With r2SCAN+rVV10, we obtain for CdCl2Cu3H6O6 (R-3m) a formation energy per atom of -1.03 eV/atom.